DFT results

Crystal & Symmetry & Case & Theory & Remark & Heat of solution of Co from bulk cobalt [eV] \\
\hline
trinickel silicide & Pm$\bar{3}$m & point defect Co$_\text{i}$ & r²SCAN & not checked against measurements & 4.13 \\